Calculated properties

DFT (PBEsol) run on Al2BaTe4(100) slab [I422], 16.9 Å thick layer finished: calculated bandgap = 1.67 eV
DFT (PBEsol) run on Li2AgBi [F-43m] finished: calculated bandgap = 0.00 eV
optB86b-vdW run on CoHfNiY [Pmc2_1] finished: calculated bandgap = 0.00 eV
DFT-LDA run on Al5BN6 [P-62m] finished: calculated bandgap = 2.22 eV